Simulation summary

With PBEsol+U+V (U and V by linear response), we obtain for CaFeHfSb₂(PO₄)₆ [R3, #146] (element: Fe) a DFT+U+V bandgap Eg (PBEsol functional) of 3.21 eV.